Computed values

## δ1-MoN
PBE+D2 results
remark: doubtful: it includes the strain energy of another functional's geometry
structural energy difference relative to the P63/mmc form: 90.36 meV/atom

## hexagonal BN (P6₃/mmc, no. 194), optimized from the NiAs prototype
rSCAN results
remark: doubtful: it includes the strain energy of another functional's geometry
structural energy difference relative to the P63/mmc form: 1936 meV/atom